Computed values

According to DD-r2SCANH, Te substituting for S (site 2 of 2) in Al2S2ClBr [Cm] (1 in 12) has a calculated largest gap near E$_F$ of 5.558 eV and a calculated gap between the highest occupied and lowest unoccupied levels of 5.558 eV.

At the r2SCAN+rVV10 level, substitutional Re on the Ga site in GaGeMn [#129] (1 of 8 replaced) shows an average DOS within approximately ±0.4 eV of the Fermi level of 0.413 states/eV per atom, a spin polarization ratio near the Fermi energy of -13.02 %, a net spin magnetization integrated over the cell of 24.79 μB and a maximum local spin moment of 3.385 μB.

At the SOGGA level, a neutral vacancy on the Ga sublattice (site 4 of 5) in a sheet of Ga$_5$InSe$_5$Te (36-atom supercell) (remark: doubtful) shows a work function φ of 5.27 eV.

At the r2SCAN meta-GGA level, Be$_2$Mg$_4$SSe$_2$Te$_3$ [#8] shows a directionally averaged hole effective mass (harmonic mean) of 0.502 mₑ and a ΔE$_{mix}$ vs. Cm BeMg$_2$Te$_2$Se and Cm BeMg$_2$SeS$_2$ of -4.485 meV atom⁻¹.

At the r2SCAN meta-GGA level, Cd$_6$Mn [#63] shows a mean atomic volume of 21.4 Å3/atom.

According to r2SCAN meta-GGA, BePb$_3$S$_4$ [#215] has a reflectivity R(λ = 589 nm) of 31.02 %, a real refractive index (589 nm) of 3.076, an extinction coefficient at 589 nm of 1.106, a real refractive index (193 nm) of 1.239 and an extinction coefficient at 193 nm of 1.778.

At the r2SCAN meta-GGA level, a (001) film of AlN$_2$Sc (~8 Å thick ({100} of the parent cubic lattice), outermost Sc replaced by Ga) shows a calculated E$_g$ (direct) of 1.998 eV.

According to vdW-DF2, substitutional Ga on the Al site (site 1 of 4) in AgAl$_7$ [#166] (1 of 28 replaced) (remark: doubtful: it includes the strain energy of another functional's geometry) has a substitution energy E$_{sub}$ of 0.51 eV.

According to MACE-MPA-0+D3(BJ) (machine-learned potential), substitutional Ge on the Al site in AlAs$_3$B$_2$ [#119] (1 of 9 replaced) has a substitution energy E$_{sub}$ of 0.61 eV.

According to DFT-LDA, a sheet of S$_6$Sn$_2$Ti [#148] (1 monolayer) has a ΔE$_f$ of -0.70 eV atom⁻¹.

According to r2SCAN meta-GGA, O$_4$STe [#46] has a mean atomic volume of 14.9 Å3/atom.

At the DFT (PBEsol) level, Co$_4$FeTi [#216] (remark: doubtful) shows an average DOS within approximately ±0.4 eV of the Fermi level of 1.203 states/eV per atom, a spin polarization ratio near the Fermi energy of -56.36 % and a maximum local spin moment of 2.762 μB.

At the HSE06+D3(BJ) level, STe$_5$Zr$_2$ [#6] shows a calculated electronic band gap of 0.00 eV.

According to DFT (PBEsol), the (001) face of Co$_3$Si [#63] (5.5 Å slab) has a net magnetization of 0.81 μ_B/atom.

According to r2SCAN meta-GGA, a neutral In interstitial in In3PSb2 [P-3m1] (24-atom cell, from the pure elements) has a formation enthalpy of 1.23 eV.

According to r2SCAN+rVV10, the (110) face of AlNbNi$_2$ [#123] (5.9 Å slab) (remark: doubtful) has an average DOS within approximately ±0.2 eV of the Fermi level of 0.609 states/eV per atom.

At the PBEsol+SOC level, AlV$_3$Zr$_2$ [#166] shows an average DOS within approximately ±0.4 eV of the Fermi level of 1.502 states/eV per atom.

At the r2SCAN meta-GGA level, the (11-20) face of C$_3$Mo$_2$Zr$_2$ [#160] (6.3 Å slab) shows a work function φ of 3.32 eV.

At the DFT (PBEsol) level, BiCa$_2$MnO$_6$ [#12] shows a net magnetization of 0.27 μ_B/atom.

According to r2SCAN+SOC, the (110) face of InNb$_5$ [#123] (9.6 Å slab) has an average DOS within approximately ±0.2 eV of the Fermi level of 1.093 states/eV per atom.

According to HSE06 hybrid DFT, the (11-20) surface of MgCd2HgTe4 [R3m] (11.5 Å film) has an avg. NN distance r$_{NN}$ of 2.783 Å, a vertical distance between the film's topmost and bottommost nuclei of 9.720 Å and a shortest interatomic contact of 2.732 Å.

At the rVV10 level, a sheet of S$_7$Se$_3$W$_5$ [#8] (1 monolayer) shows a cleavage energy E$_{cl}$ of 0.45 J/m^2.

According to r2SCAN meta-GGA, Cu substituting for V (7-fold site) in V5Se4 [I4/m] (1 in 15) has a substitution energy E$_{sub}$ of 1.05 eV.

At the DFT (PBEsol) level, a neutral Se vacancy (next to 3 Cd and 1 Pb) in PbCd3Se3Te [Pmm2] (32-atom cell, from the pure elements) shows a formation enthalpy of 2.25 eV.

According to MACE-MPA-0 (machine-learned potential), the (110) surface of Nb4Mo [I4/m] (10.3 Å film) has a specific surface energy of 2.24 J/m^2.

According to r2SCAN-L, the (100) face of As$_2$CaCu$_2$ [#129] (8.2 Å slab) has a work function φ of 4.23 eV.

According to HSE06 hybrid DFT, neutral W on the Ti site in AlNbTiW [#216] (32-atom supercell) has an average DOS within approximately ±0.4 eV of the Fermi level of 0.543 states/eV per atom.

According to rev-vdW-DF2, the (11-20) face of AlAuTi [#187] (10.9 Å slab) has an average DOS within approximately ±0.2 eV of the Fermi level of 1.069 states/eV per atom.

At the WC level, As$_2$CsPZn$_4$ [#123] shows an average DOS within approximately ±0.4 eV of the Fermi level of 0.091 states/eV per atom.

According to r2SCAN meta-GGA, the (110) face of Ni$_4$Pd [#139] (9.0 Å slab) has a net magnetization of 0.68 μ_B/atom.

At the OFR2 level, substitutional Cl on the O site in MgO$_6$RhSr$_2$ [#148] (1 of 18 replaced) (remark: not the ground state) shows an average DOS within approximately ±0.4 eV of the Fermi level of 0.350 states/eV per atom, a spin polarization ratio near the Fermi energy of -42.37 %, a net spin magnetization integrated over the cell of 7.992 μB and a maximum local spin moment of 1.274 μB.

According to HSE06 hybrid DFT, MnFe8Pt3 [P2/m] (remark: not the ground state) has an average DOS within approximately ±0.4 eV of the Fermi level of 0.366 states/eV per atom, a spin polarization ratio near the Fermi energy of -58.03 % and a maximum local spin moment of 3.968 μB.